r²SCAN on HSE06 geometries run on ZnO, substitutional Tc impurity at the Zn site, charge +2, spin 1/2, about Cs symmetry, nucleus: Zn with 4 O at 1.92 to 2.10 Å, 3.04 Å from the atom with the most spin, mean of 2 alike (remark: the ground state is unsure) finished: ⁶⁷Zn electric quadrupole coupling e²qQ/h = 30.6 MHz, ∫(ρ↑ − ρ↓) dV over the atom's Voronoi cell = 0.002 electrons